## orthorhombic titanium disilicide in Cmcm, no. 63, Rh dissolved, chemical potentials bounded by the elemental phases or spontaneous vacancy formation, competing compounds not considered
optB86b-vdW on r2SCAN geometries results
remark: not checked against measurements
equilibrium E_a for interstitial diffusion from the ground-state site, Ti-rich: 5.07 eV
equilibrium E_a for interstitial diffusion from the ground-state site, Si-rich: 4.22 eV

## tetragonal dititanium nitride in P42/mnm, no. 136, Ga dissolved, chemical potentials bounded by the elemental phases or spontaneous vacancy formation, competing compounds not considered
RPBE on r2SCAN geometries results
remark: not checked against measurements
equilibrium E_a for interstitial diffusion from the ground-state site, Ti-rich: 1.46 eV
equilibrium E_a for interstitial diffusion from the ground-state site, N-rich: 2.74 eV

## orthorhombic titanium monosilicide in Pnma, no. 62, Re dissolved, chemical potentials bounded by the elemental phases or spontaneous vacancy formation, competing compounds not considered
PBEsol on r2SCAN geometries results
remark: not checked against measurements
equilibrium E_a for interstitial diffusion from the ground-state site, Ti-rich: 5.20 eV
equilibrium E_a for interstitial diffusion from the ground-state site, Si-rich: 6.08 eV

## cubic tungsten mononitride in Pm-3m, no. 221, Ga dissolved, chemical potentials bounded by the elemental phases or spontaneous vacancy formation, competing compounds not considered
PBEsol on r2SCAN geometries results
remark: not checked against measurements
equilibrium E_a for interstitial diffusion from the ground-state site, W-rich: 5.49 eV
equilibrium E_a for interstitial diffusion from the ground-state site, N-rich: 5.49 eV

## cubic zirconium nitride in Fm-3m, no. 225, Ge dissolved, chemical potentials bounded by the elemental phases or spontaneous vacancy formation, competing compounds not considered
optB86b-vdW on r2SCAN geometries results
remark: not checked against measurements
equilibrium E_a for interstitial diffusion from the ground-state site, Zr-rich: 8.60 eV
equilibrium E_a for interstitial diffusion from the ground-state site, N-rich: 9.08 eV

## VN in P-6m2, dissolved Ta, rich limits set by the pure elements or spontaneous vacancies, ignoring other compounds
DFT-r2SCAN results
remark: not checked against measurements; this route is in doubt
equilibrium E_a for interstitial diffusion from the ground-state site, V-rich: 12.69 eV
equilibrium E_a for interstitial diffusion from the ground-state site, N-rich: 15.40 eV

## hexagonal titanium diboride in P6/mmm, no. 191, Li dissolved, chemical potentials bounded by the elemental phases or spontaneous vacancy formation, competing compounds not considered
optB86b-vdW on r2SCAN geometries results
remark: not checked against measurements; may not be converged with the cell's size; this route is in doubt
equilibrium E_a for interstitial diffusion from the ground-state site, Ti-rich: 3.41 eV
equilibrium E_a for interstitial diffusion from the ground-state site, B-rich: 6.70 eV

## cubic hafnium carbide in Fm-3m, no. 225, Sb dissolved, chemical potentials bounded by the elemental phases or spontaneous vacancy formation, competing compounds not considered
RPBE on r2SCAN geometries results
remark: not checked against measurements
equilibrium E_a for interstitial diffusion from the ground-state site, Hf-rich: 8.91 eV
equilibrium E_a for interstitial diffusion from the ground-state site, C-rich: 9.12 eV

## orthorhombic dimolybdenum carbide in Pbcn, no. 60, Os dissolved, chemical potentials bounded by the elemental phases or spontaneous vacancy formation, competing compounds not considered
optB86b-vdW on r2SCAN geometries results
remark: not checked against measurements
equilibrium E_a for interstitial diffusion from the ground-state site, Mo-rich: 5.41 eV
equilibrium E_a for interstitial diffusion from the ground-state site, C-rich: 5.69 eV

## hexagonal zirconium diboride in P6/mmm, no. 191, Ag dissolved, chemical potentials bounded by the elemental phases or spontaneous vacancy formation, competing compounds not considered
RPBE on r2SCAN geometries results
remark: not checked against measurements; may not be converged with the cell's size; this route is in doubt
equilibrium E_a for interstitial diffusion from the ground-state site, Zr-rich: 9.29 eV
equilibrium E_a for interstitial diffusion from the ground-state site, B-rich: 10.61 eV

## hexagonal molybdenum phosphide in P-6m2, no. 187, Na dissolved, chemical potentials bounded by the elemental phases or spontaneous vacancy formation, competing compounds not considered
RPBE on r2SCAN geometries results
remark: not checked against measurements
equilibrium E_a for interstitial diffusion from the ground-state site, Mo-rich: 5.72 eV
equilibrium E_a for interstitial diffusion from the ground-state site, P-rich: 6.97 eV

## trigonal divanadium nitride in P-31m, no. 162, Be dissolved, chemical potentials bounded by the elemental phases or spontaneous vacancy formation, competing compounds not considered
DFT-r2SCAN results
remark: not checked against measurements
equilibrium E_a for interstitial diffusion from the ground-state site, V-rich: 3.05 eV
equilibrium E_a for interstitial diffusion from the ground-state site, N-rich: 4.22 eV

## hexagonal palladium silicide in P-62m, no. 189, Na dissolved, chemical potentials bounded by the elemental phases or spontaneous vacancy formation, competing compounds not considered
RPBE on r2SCAN geometries results
remark: not checked against measurements
equilibrium E_a for interstitial diffusion from the ground-state site, Pd-rich: 3.70 eV
equilibrium E_a for interstitial diffusion from the ground-state site, Si-rich: 3.46 eV

## orthorhombic dinickel silicide in Pnma, no. 62, Zn dissolved, chemical potentials bounded by the elemental phases or spontaneous vacancy formation, competing compounds not considered
DFT-r2SCAN results
remark: not checked against measurements
equilibrium E_a for interstitial diffusion from the ground-state site, Ni-rich: 5.42 eV
equilibrium E_a for interstitial diffusion from the ground-state site, Si-rich: 4.24 eV

## hexagonal molybdenum monocarbide in P-6m2, no. 187, Ge dissolved, chemical potentials bounded by the elemental phases or spontaneous vacancy formation, competing compounds not considered
PBEsol on r2SCAN geometries results
remark: not checked against measurements
equilibrium E_a for interstitial diffusion from the ground-state site, Mo-rich: 5.14 eV
equilibrium E_a for interstitial diffusion from the ground-state site, C-rich: 4.69 eV

## hexagonal pentatitanium trisilicide in P63/mcm, no. 193, Fe dissolved, chemical potentials bounded by the elemental phases or spontaneous vacancy formation, competing compounds not considered
RPBE on r2SCAN geometries results
remark: not checked against measurements
equilibrium E_a for interstitial diffusion from the ground-state site, Ti-rich: 1.12 eV
equilibrium E_a for interstitial diffusion from the ground-state site, Si-rich: 1.80 eV